Simulation summary

Within rev-vdW-DF2//r2SCAN+rVV10, (ethylcyclopentadienyl)(pyrrolyl)ruthenium adsorbed on methylated amorphous SiO$_{2}$ with 2.8 Si-CH$_{3}$/nm² and 1.4 OH/nm² (model of SiOCH) (in-plane cell area 1.45 nm²) (remark: not checked against measurements; one patch of a glass that a learned potential made; the slab may have a lower form) is found to have an adsorption energy for molecular (undissociated) adsorption, negative if favorable of -1.01 eV. Within PBEsol+SOC + Landauer transport, the Σ77 (645)[11-2] symmetric tilt grain boundary in fcc Ir (remark: the same calculation in r2SCAN missed its lab check) is found to have an ASR (area-specific resistance) of 0.523 fΩ m², an average reflection probability R of 49.1 % and a conductance per area from the Landauer formula of 0.9376 ×10¹⁵ S/m². The reaction HfCp(NMe2)3 → Hf(C5H5)(NMe2)2* + NMe2* (HfCp(NMe2)3 = (cyclopentadienyl)tris(dimethylamido)hafnium) at a full inhibitor layer of butanethiol (bound by BuSH → C4H9S* + ½ H2; 5.7 per nm²), less one molecule per cell, on clean (0001) surface of ruthenium (1.57 nm² supercell, gas pressure 10 Pa) was studied in transition-state theory on rev-vdW-DF2//r2SCAN+rVV10 (remark: not checked against measurements; from a constrained structure, not a true saddle; the final products' energy is unknown; with estimated vibrations), where its log10(net TOF / s⁻¹) at 150 °C, without competing reactions equals -65.2, its log10(net TOF / s⁻¹) at 250 °C, without competing reactions equals -54.1 and its log10(net TOF / s⁻¹) at 350 °C, without competing reactions equals -46.5. one zinc atom incorporated in MnP-type RhSi at the rhodium lattice site 3.3 Å below the (011) surface terminated by silicon (unit cell with b < a < c) was studied in r2SCAN+rVV10 on rescaled rev-vdW-DF2 geometries (remark: the same calculation in rev-vdW-DF2 missed its lab check on pure metals), where its energy to replace one rhodium atom with zinc using the elemental solids as reservoirs equals 1.93 eV. a two-atom system of uncharged F and Cl in free space (lowest-energy electronic solution found, head-on encounter, energy as E$_{CM}$) was studied in scalar-relativistic Hartree-Fock (remark: not checked against measurements), where its minimum interatomic separation R$_{min}$ in a collision at 1000 eV equals 0.3514 angstrom and its minimum interatomic separation R$_{min}$ in a collision at 3000 eV equals 0.2156 angstrom. Within HSE06, Sb on Ga's site in InGaZnO4 (space group P2/m) (with its cations ordered, in its lowest form at each charge) (remark: not checked against measurements) is found to have a relaxation volume in charge state +2 with the Fermi level at the valence band maximum of 12.6 Å3, a V$_{rel}$ (q = +2, E$_{F}$ = CBM) of 20.0 Å3, a sensitivity of the defect formation energy to biaxial tensile strain in the (001) plane, charge state +2, electron chemical potential at the VBM of 56 meV/% and a slope of defect formation energy vs. tensile strain, uniaxial stress along [100], charge +2, Fermi level at the valence band edge of -6 meV/%. An ordered monolayer of C6H6O (R-OH → RO* + H*, R = phenyl, H* on a surface anion) on unmodified Cu$_{2}$O (111) surface (molecules packed at 4.84 per nm², 3 to a cell) was studied in BEEF-vdW on rev-vdW-DF2 geometries (remark: not checked against measurements; a non-stoichiometric surface may be more stable; not every molecule is bonded to the surface; protons moved, so the layer isn't quite the equation's product; includes a rearrangement of the surface), where its reaction energy per molecule relative to the uncoated surface and gas-phase molecules (negative = favorable) equals -0.83 eV. Within RPBE on rescaled r2SCAN geometries, Cu (copper) (space group Fm-3m, no. 225) (remark: not checked against measurements) is found to have a ballistic conductance per cross-sectional area of the bulk crystal for [001] transport at room temperature of 1.05 ×10¹⁵ S/m². Within HSE06 on r2SCAN geometries, an O atom (bonded to 3 In; to 4 In without the defect; 2.59 Å from the defect) at interstitial H (charge -1; as a hydroxyl; nearest metals Zn at 2.5 Å, In at 2.6 Å, In at 2.7 Å, In at 3.4 Å and In at 3.6 Å) in amorphous oxide with a metal composition of In:Ga:Zn = 10:1:1 (remark: such values missed their lab check; a learned potential made the glass; it may ionize in a larger cell; metals trap two of the electrons, and in HSE06 such forms are almost never as stable as charge +1; includes a lasting rearrangement of the glass) is found to have a ¹⁷O quadrupole coupling C_Q (eQV_zz/h) of 4.08 MHz. a free-standing (211) slab of antipolar orthorhombic (Pbca) HfO$_{2}$ with 2 cation layers (pristine surface, indexed using lattice parameters 10.0, 5.2 and 5.0 Å) was studied in r2SCAN+rVV10 (remark: the same calculation in HSE06 missed its lab check; the k-mesh can miss a band edge), where its IP (bulk VBM, average of both sides) equals 7.47 eV. A vacant La site (Va$_\text{La}$) in hexagonal lanthanum sesquioxide (space group P-3m1, no. 164) (charge -2, spin 1/2, about Cs symmetry, nucleus: O with 4 La at 2.36 to 2.55 Å and 1 O at 2.41 Å, part of the defect, 2.41 Å from the atom with the most spin) was studied in r2SCAN on HSE06 geometries (remark: this charge is never the stable one; the state is in doubt), where its ¹⁷O quadrupole coupling constant equals -5.39 MHz and its ∫(ρ↑ − ρ↓) dV over the atom's Voronoi cell equals 0.307 electrons. A hydroxyl's O at interstitial H (charge +1) in amorphous oxide with a metal composition of In:Ga:Zn = 1:4:1 was studied in HSE06 ΔSCF on r2SCAN geometries (remark: a learned potential made the glass; without the cell's charged background, about 0.2 eV higher per unit of positive charge; some sites include a lasting rearrangement of the glass), where its average O 1s chemical shift from the mean oxygen binding energy in the defect-free film (8 sites) equals 1.31 eV, its lowest O 1s core-level shift among 8 sites, relative to the mean O 1s binding energy of the defect-free film equals 0.57 eV and its E$_{b}$(O 1s, highest of 8 sites) − E$_{b}$(O 1s, defect-free film mean) equals 1.80 eV.